DFT results

G0W0@r2SCAN gives Tc5ZnGa3Si6 (space group No. 1) (gap: G0W0, wavelength: 589, thickness: 500) a theoretical target G0W0 bandgap for the scissors-shifted spectrum of 0.54 eV.

G0W0@r2SCAN predicts that KTaMoO6 (space group No. 35) has a theoretical target G0W0 bandgap for the scissors-shifted spectrum of 3.38 eV and a theoretical G0W0 band gap of 3.38 eV.

G0W0@r2SCAN gives NaBa3SnSb (space group No. 31) (gap: G0W0, wavelength: 1064, thickness: 500) a theoretical target G0W0 bandgap for the scissors-shifted spectrum of 0.64 eV and a theoretical G0W0 band gap of 0.64 eV.

G0W0@r2SCAN predicts that As8O11 (space group P1) has a theoretical target G0W0 bandgap for the scissors-shifted spectrum of 4.52 eV and a theoretical G0W0 band gap of 4.52 eV.

G0W0@r2SCAN predicts that Ba3CaMoO7 (space group No. 11) (gap: G0W0, wavelength: 589, thickness: 500) has a theoretical target G0W0 bandgap for the scissors-shifted spectrum of 3.69 eV.

G0W0@r2SCAN gives Li2Tl2SiO4 (space group No. 5) (gap: G0W0, wavelength: 589, thickness: 500) a theoretical target G0W0 bandgap for the scissors-shifted spectrum of 4.55 eV.